Simulation summary

compound & space group & system & method & remark & result \\
\hline
NdBN & Cmcm & neutral N vacancy & r2SCAN meta-GGA & 4f moments left out & vacancy-induced change in total magnetic moment 0.00 Bohr magnetons \\
ScPt₁₂B₆ & Cmc2₁ & - & r2SCAN meta-GGA & - & heat of formation -0.37 eV/atom \\
Hg₃OCl₄ & P2₁3 & - & r2SCAN meta-GGA & - & calculated smallest direct gap 2.13 eV \\
Bi₃InTe₆ & R3m & - & r2SCAN meta-GGA & - & ion-clamped dielectric constant (r²SCAN) 22.04 \\
YSc₃O₆ & P2₁/m & Li at an interstitial site (Liᵢ) & the study of a defect (r²SCAN, against HSE06's band edges) & - & E_form (mid-gap Fermi level, growth conditions favoring the defect) -1.24 eV; energy to form the interstitial from its elemental reservoir at a mid-gap Fermi level -1.37 eV \\
Nb₃C & Pmmn & Se at an interstitial site (Seᵢ) & r2SCAN meta-GGA & with one C atom pushed out of its site, with the framework broken & Se binding energy (one added atom) -1.97 eV \\
Zr₃Ru₄In(112̄3) surface & R3̄m & - & r2SCAN meta-GGA & - & work function φ 3.90 eV \\
LuCoGa & Pnma & - & r²SCAN+rVV10 & - & shear elastic modulus 50 GPa; modulus of elasticity 127 GPa \\